DFT results

low-density amorphous InGaZnO4 (5.53 g/cm³), In atom (bonded to 6 O; 3.11 Å from the defect) at interstitial H (charge -1; as H on metal; nearest metals Zn at 1.8 Å, In at 1.9 Å, Zn at 2.5 Å, Ga at 2.8 Å and In at 3.1 Å) / r2SCAN (remark: such values missed their lab check, which had only other elements; a learned potential made the glass; usually not the lowest form at this charge) / C_Q(¹¹⁵In): 237 MHz / EFG asymmetry parameter η: 0.71